DFT results

AsHf<sub>2</sub>KO<sub>6</sub> [No. 38], under an applied pressure of 6 GPa
functional: r²SCAN
hole effective mass (harmonic mean over directions): 1.816 m0

intermetallic Au<sub>3</sub>Ag<sub>4</sub>Cu<sub>2</sub>Sn<sub>3</sub> [No. 156]
functional: r2SCAN+D3(BJ)
theoretical band-gap energy: 0.00 eV

WCrCo [Imma]
functional: r²SCAN
cell volume per atom: 12.2 Å³ per atom

L12 Pd<sub>3</sub>Ti, uniaxial strain ∥ [111]: -3.6%
functional: GGA-PBEsol
theoretical band-gap energy: 0.00 eV

BiMgPSr<sub>2</sub> [No. 123]
functional: r²SCAN
D(E) averaged from about 0.2 eV below to about 0.2 eV above E<sub>F</sub>: 0.069 states/eV per atom

Hg3ZnS2Se2 [P3m1]
functional: MACE-MPA-0 (machine-learned potential)
remark: without LO-TO splitting
highest optical phonon frequency at Γ: 260 cm⁻¹

CuGaSTe [No. 160]
functional: rev-vdW-DF2
E<sub>form</sub>: -0.24 eV atom⁻¹

HfZrS<sub>3</sub> (hafnium zirconium sulfide) [No. 12]
functional: r²SCAN
D(E) averaged from about 0.2 eV below to about 0.2 eV above E<sub>F</sub>: 0.443 states/eV per atom

Co4AgNi [P-6m2]
functional: MS-B86bl
cell volume per atom: 11.8 Å³ per atom

CdF<sub>8</sub>H<sub>4</sub>Mg [No. 22]
functional: GGA-PBEsol
cell volume per atom: 9.3 Å³ per atom

cubic double perovskite CrNbO<sub>6</sub>Sr<sub>2</sub>, ferromagnetically ordered
functional: r²SCAN
E<sub>form</sub>: -3.12 eV atom⁻¹

Zn2Pd6B [Fm-3m]
functional: HSE03
D(E) averaged from about 0.2 eV below to about 0.2 eV above E<sub>F</sub>: 0.215 states/eV per atom

Al<sub>4</sub>Ga<sub>4</sub>SSe<sub>7</sub> [No. 156]
functional: B3PW91
theoretical min. direct gap: 2.366 eV

Li<sub>2</sub>CaAg<sub>2</sub>P<sub>2</sub> (lithium calcium silver phosphide) [No. 166], under biaxial strain of -2.4% in the (10-10) plane, other dimensions fixed
functional: HSE
theoretical band-gap energy: 0.00 eV

FeS (iron sulfide) [No. 187], using the TiS cell parameters
functional: DFT-LDA
net magnetization: 1.29 μB/atom

intermetallic VCo<sub>3</sub> [No. 194], biaxial ε<sub>∥</sub> = -3%, (10-10) plane
functional: DFT-LDA
D(E) averaged from about 0.4 eV below to about 0.4 eV above E<sub>F</sub>: 1.015 states/eV per atom

AgCuAl3 [Imm2]
functional: PET-OMat-S (machine-learned potential)
wavenumber of the lowest-lying optical phonon at the Brillouin zone centre (negative if imaginary): 75.50 cm⁻¹

Bi<sub>2</sub>GaS<sub>6</sub>Sb [No. 160], under an applied pressure of 3 GPa
functional: DFT-LDA
theoretical band-gap energy: 0.00 eV

intermetallic LaIr<sub>2</sub>Zn<sub>2</sub> [No. 139], +3.6% shear deformation between [100] and [001]
functional: HISS
theoretical band-gap energy: 0.00 eV

CdAg3 [P63/mmc], +0.75% biaxial strain in the (0001) plane
functional: GGA-PBEsol
cell volume per atom: 17.4 Å³ per atom

intermetallic HfPd [No. 129]
functional: PET-OMat-S (machine-learned potential)
cell volume per atom: 18.4 Å³ per atom

stannite Cu<sub>2</sub>SiTe<sub>4</sub>Zn, biaxial ε<sub>∥</sub> = +1.5%, (110) plane
functional: PET-OMat-S (machine-learned potential)
cell volume per atom: 27.8 Å³ per atom

zincblende PoZn
functional: r²SCAN
lattice parameter a: 6.326 Å
D<sub>calc</sub>: 7.199 g/cm^3
mean nearest-neighbour distance: 2.739 Å
lab value: a = 6.309 Å (sphalerite, 298 K), density = 7.2 g/cm³ (sphalerite)

C<sub>2</sub>Ge<sub>3</sub>Si<sub>5</sub> [No. 160]
functional: r²SCAN
E<sub>form</sub>: 0.34 eV atom⁻¹

tetragonal CHN, under an applied pressure of 1 GPa
functional: M05-2X
theoretical band-gap energy: 11.26 eV

YAgTe<sub>2</sub> (yttrium silver telluride) [No. 12]
functional: LAK
cell volume per atom: 33.5 Å³ per atom

intermetallic TaMo [No. 227], using the WMo cell parameters
functional: GGA-PBEsol
D(E) averaged from about 0.2 eV below to about 0.2 eV above E<sub>F</sub>: 0.630 states/eV per atom
Hill shear modulus: 96.74 GPa
VRH-averaged elastic modulus E: 262.0 GPa
single-crystal elastic constant C11: 465.4 GPa
single-crystal elastic constant C12: 215.7 GPa
single-crystal elastic constant C44: 81.50 GPa

Ba<sub>2</sub>GaAgO<sub>4</sub> (barium gallium silver oxide) [No. 123]
functional: GGA-PBEsol
single-crystal elastic constant C33: 154.2 GPa
single-crystal elastic constant C44: 19.35 GPa
Poisson's ratio (Hill): 0.335
longitudinal wave speed c<sub>L</sub> in a polycrystal: 4.658 km s⁻¹
aggregate shear-wave velocity V<sub>S</sub>: 2.321 km s⁻¹
Debye temperature from elastic constants: 306.8 K

MnAl6 [Cmcm], -1.5% uniaxial strain along [001]
functional: HSE
theoretical band-gap energy: 0.00 eV
lab value: unstrained MnAl6 (Cmcm): band gap = 0 eV (metallic, no gap)

Cr<sub>2</sub>MoVN<sub>4</sub> (chromium molybdenum vanadium nitride) [No. 187], P-6m2 configuration, 9% heteroatomic pairs
functional: GGA-PBEsol
cell volume per atom: 8.5 Å³ per atom

Zn2SiO4 [I4/mmm]
functional: GGA-PBEsol
E<sub>form</sub>: -1.69 eV atom⁻¹
lab value: Zn2SiO4 (R-3): formation enthalpy = -1643.1 kJ/mol (298 K)

Sr<sub>2</sub>RuFeO<sub>6</sub> (strontium ruthenium iron oxide) [No. 12], uniaxial strain ∥ [100]: -0.5%
functional: HSE
cell parameter along the b axis: 5.539 Å
lattice parameter c: 5.558 Å
D<sub>calc</sub>: 5.931 g/cm^3
mean nearest-neighbour distance: 2.064 Å
smallest first-neighbour distance of oxygen: 1.933 Å
d<sub>max</sub> from O to its first coordination shell: 2.001 Å